SiO2, Si primary knock-on atom (PKA), α-quartz structure, bonded to 4 O, 180-atom cell at 0 K, kicked about 3° off the line of one of its bonds, away from that neighbour, 66° from pointing at a bonded neighbour, 68° from the c axis, on a line that passes 1.4 Å from the Si atom 4.7 Å ahead, one trajectory after a recoil of 39.1 eV
functional: r²SCAN molecular dynamics
PKA displacement at t = 3.43 fs: 0.55 Å
PKA displacement at t = 4.83 fs: 0.77 Å
PKA displacement at t = 7.72 fs: 1.20 Å
PKA displacement at t = 10.74 fs: 1.63 Å
PKA displacement at t = 16.43 fs: 2.37 Å
PKA displacement at t = 25.1 fs: 3.29 Å

Si3N4, N primary knock-on atom (PKA), β-Si3N4 structure, on a threefold axis, bonded to 3 Si, 182-atom cell at 0 K, kicked about 3° off [0001], 87° from pointing at a bonded neighbour, on a line that passes 0.1 Å from the N atom 2.9 Å ahead, one trajectory after a recoil of 17.2 eV
functional: r²SCAN molecular dynamics
PKA displacement at t = 26.35 fs: 2.06 Å
PKA displacement at t = 38.47 fs: 2.09 Å
PKA displacement at t = 57.77 fs: 2.65 Å
PKA displacement at t = 88.42 fs: 2.86 Å
PKA displacement at t = 131.01 fs: 2.54 Å
PKA displacement at t = 195.22 fs: 2.42 Å